First-principles data

With G0W0@ωB97X-D3(BJ)//ωB97X-D3(BJ), we obtain for gaseous HfCl4(CO) (name: carbonyltetrachlorohafnium) (remark: not checked against measurements) a binding energy of occupied level 1 (counted from the highest, with levels of like energy grouped) of 11.8 eV, a binding energy of occupied level 2 (counted from the highest, with levels of like energy grouped) of 12.0 eV, a binding energy of occupied level 3 (counted from the highest, with levels of like energy grouped) of 12.0 eV, a binding energy of occupied level 4 (counted from the highest, with levels of like energy grouped) of 12.6 eV, a binding energy of occupied level 5 (counted from the highest, with levels of like energy grouped) of 13.0 eV and a binding energy of occupied level 6 (counted from the highest, with levels of like energy grouped) of 13.3 eV.
Calculations on gaseous MnCp(CO)2(NH3) (name: amminedicarbonyl(cyclopentadienyl)manganese) with G0W0@ωB97X-D3(BJ)//ωB97X-D3(BJ) (remark: not checked against measurements) yield a binding energy of occupied level 1 (counted from the highest, with levels of like energy grouped) of 6.6 eV, a binding energy of occupied level 2 (counted from the highest, with levels of like energy grouped) of 6.9 eV, a binding energy of occupied level 3 (counted from the highest, with levels of like energy grouped) of 7.2 eV, a binding energy of occupied level 4 (counted from the highest, with levels of like energy grouped) of 9.1 eV, a binding energy of occupied level 5 (counted from the highest, with levels of like energy grouped) of 12.6 eV and a binding energy of occupied level 6 (counted from the highest, with levels of like energy grouped) of 12.7 eV.